First-principles data

[r2SCAN meta-GGA] orthorhombic B2NbZr in Amm2, (001) surface plane (remark: on the Nb side of (001), next to Nb): r2SCAN NH3* dissociation barrier = 0.52 eV, DFT-r2SCAN energy of side-by-side NH3 dissociation products = -2.64 eV, NH3 dissociation TS energy (r2SCAN) = -0.594 eV
[r2SCAN meta-GGA] tetragonal As4CdGeIn2 in I-4, (102) surface plane (remark: on the first side of (102), N next to Ge, H to As): r2SCAN NH3* dissociation barrier = 0.94 eV, NH3 dissociation TS energy (r2SCAN) = -0.192 eV, DFT-r2SCAN energy of side-by-side NH3 dissociation products = -0.61 eV
[r2SCAN meta-GGA] orthorhombic AlZn3Zr2 in Pmm2, (111) surface plane (remark: on the ZnAl side of (111), N next to Zr, H to Zn and Zr): r2SCAN NH3* dissociation barrier = 0.93 eV, NH3 dissociation TS energy (r2SCAN) = -0.345 eV
[r2SCAN meta-GGA] orthorhombic Cu3Ga2Pr in Cmmm, (110) surface plane (remark: on the PrGa side of (110), N next to Pr, H to Ga and Pr): r2SCAN NH3* dissociation barrier = 0.99 eV, dissociative adsorption barrier of gas-phase NH3 (r2SCAN) = 0.18 eV, DFT-r2SCAN energy of side-by-side NH3 dissociation products = -0.98 eV, NH3 dissociation TS energy (r2SCAN) = 0.176 eV
[r2SCAN meta-GGA] rhombohedral Ba6Ga5N in R-3c, (10-14) surface plane (remark: on (10−14), N next to Ba, H to Ba and Ga): r2SCAN NH3* dissociation barrier = 0.65 eV, DFT-r2SCAN energy of side-by-side NH3 dissociation products = -1.34 eV, NH3 dissociation TS energy (r2SCAN) = -0.008 eV
[r2SCAN meta-GGA] tetragonal Ho5In4Zn in P4/mmm, (110) surface plane (remark: on (110), N next to Ho, H to Ho and Zn): r2SCAN NH3* dissociation barrier = 1.04 eV, DFT-r2SCAN energy of side-by-side NH3 dissociation products = -2.04 eV, NH3 dissociation TS energy (r2SCAN) = -0.093 eV
[r2SCAN meta-GGA] monoclinic ordered Li2Mg0.5Hg0.5 in P2_1/m, (001) surface plane (remark: on (001), N next to Li, H to Hg and Li): r2SCAN NH3* dissociation barrier = 1.00 eV, dissociative adsorption barrier of gas-phase NH3 (r2SCAN) = 0.17 eV, NH3 dissociation TS energy (r2SCAN) = 0.173 eV
[r2SCAN meta-GGA] monoclinic Fe3Mo6N2Ni in P2_1, (110) surface plane (remark: on the FeNi side of (110), N next to Fe and Mo, H to Mo): r2SCAN NH3* dissociation barrier = 0.70 eV, NH3 dissociation TS energy (r2SCAN) = -0.597 eV
[r2SCAN meta-GGA] cubic ErTl7 in Fm-3m, (111) surface plane (remark: on the ErTl3 side of (111), N next to Er, H to Er and Tl): r2SCAN NH3* dissociation barrier = 1.38 eV, dissociative adsorption barrier of gas-phase NH3 (r2SCAN) = 0.36 eV, NH3 dissociation TS energy (r2SCAN) = 0.356 eV
[r2SCAN meta-GGA] CaCe2P3 in P-3m1, (10-12) surface (remark: on (10−12), N next to Ce, H to Ce and P): r2SCAN NH3* dissociation barrier = 1.07 eV, dissociative adsorption barrier of gas-phase NH3 (r2SCAN) = 0.23 eV, NH3 dissociation TS energy (r2SCAN) = 0.235 eV
[r2SCAN meta-GGA] orthorhombic Ge4Sc3 in Cmcm, (010) surface plane (remark: on (010), N next to Sc, H to Ge and Sc): r2SCAN NH3* dissociation barrier = 1.12 eV, NH3 dissociation TS energy (r2SCAN) = -0.07 eV
[r2SCAN meta-GGA] Ti7MoN8 in Fm-3m, (100) surface (remark: on the Ti3MoN4 side of (100), N next to Mo, H to Mo and N): r2SCAN NH3* dissociation barrier = 0.93 eV, NH3 dissociation TS energy (r2SCAN) = -0.071 eV
[r2SCAN meta-GGA] C40 niobium digermanide, (11-21) surface plane (remark: on (11−21), next to Nb): r2SCAN NH3* dissociation barrier = 1.35 eV, dissociative adsorption barrier of gas-phase NH3 (r2SCAN) = 0.02 eV, NH3 dissociation TS energy (r2SCAN) = 0.016 eV
[r2SCAN meta-GGA] BaCe2O4 in Pnma, (001) surface (remark: on (001), N next to Ba, H to Ba and O): r2SCAN NH3* dissociation barrier = 0.52 eV, NH3 dissociation TS energy (r2SCAN) = -0.267 eV
[r2SCAN meta-GGA] cubic Co2FeGa in Fm-3m, (110) surface plane (remark: on (110), N next to Co and Fe, H to Co): r2SCAN NH3* dissociation barrier = 0.85 eV, dissociative adsorption barrier of gas-phase NH3 (r2SCAN) = 0.18 eV, NH3 dissociation TS energy (r2SCAN) = 0.178 eV
[r2SCAN meta-GGA] Ca3Au4In7 in C2/m, (112) surface (remark: on (112), N next to Ca, H to Au): r2SCAN NH3* dissociation barrier = 1.73 eV, dissociative adsorption barrier of gas-phase NH3 (r2SCAN) = 0.77 eV, NH3 dissociation TS energy (r2SCAN) = 0.771 eV
[r2SCAN meta-GGA] hexagonal AgCuGa2O4 in P-6m2, (11-20) surface plane (remark: on (11−20), N next to Ga, H to O): r2SCAN NH3* dissociation barrier = 0.47 eV, NH3 dissociation TS energy (r2SCAN) = -0.699 eV
[r2SCAN meta-GGA] cubic FeGeMn2 in F-43m, (110) surface plane (remark: on (110), next to Mn): r2SCAN NH3* dissociation barrier = 0.99 eV, dissociative adsorption barrier of gas-phase NH3 (r2SCAN) = 0.13 eV, NH3 dissociation TS energy (r2SCAN) = 0.133 eV
[r2SCAN meta-GGA] monoclinic La6P5 in C2/m, (131) surface plane (remark: on (131), N next to La, H to La and P): r2SCAN NH3* dissociation barrier = 0.85 eV, dissociative adsorption barrier of gas-phase NH3 (r2SCAN) = 0.08 eV, NH3 dissociation TS energy (r2SCAN) = 0.081 eV